Computed values

| Crystal | System | Theory | Remark | Formation energy at the most stable site (charge +2) [eV] | Formation energy at the most stable site (charge 0) [eV] |
|---|---|---|---|---|---|
| vacant O site in amorphous InGaZnO4 | 168-atom supercell, sample 4, EF at the CBM, referenced to ½O2 | DFT-r2SCAN | a learned potential made the glass; not checked against measurements | 2.12 | 2.98 |